| Formula | Symmetry | Functional | Remark | Calculated bandgap [eV] |
|---|---|---|---|---|
| TaZr15O32 | I222 | HSE | - | 1.41 |
| perovskite zinc metagermanate | Pnma | HSE | - | 4.01 |
| BiAgKCl5 | C2/c | HSEsol | - | 3.50 |
| GeSb2Se4 | R-3m | HSE | - | 0.42 |
| W17HfSe36 | P-6m2 | HSE | - | 0.00 |
| Zn2SiSe4 | I-4 | G0W0 with spin-orbit coupling | - | 3.06 |
| Hf16LuBa15O48 | Cm | r2SCAN0 | - | 0.00 |
| Zn2RaO3 | Immm | HSE | - | 2.88 |
| Sn7Cd8Cu16SiTe32 | I-42m | HSE | - | 0.75 |
| SnHgCu2TeS3 | Cm | HSE | - | 0.63 |
| MoBe8Si7As12P4 | P1 | HSE | - | 1.40 |
| Co2Y3B2N3 | I4/mmm | r²SCAN | - | 0.00 |
| Mg4TeSe2S | P-4m2 | HSE | - | 2.82 |
| Y7Lu8SbO24 | P-3m1 | r2SCAN0 | - | 4.00 |
| WScN3 | R3c | an optimally tuned hybrid with spin-orbit coupling | - | 2.09 |
| SnCu2Dy2 | P4/mbm | r²SCAN | 4f levels left out | 0.00 |